Calculated properties

LuInTeSe (Cm, #8); PET-OMAD-S (machine-learned potential) (remark: doubtful: the cell and its end members may not have kept one structure); E_mix (ref. LuInSe2 and LuInTe2, both R3m): 10.32 meV atom⁻¹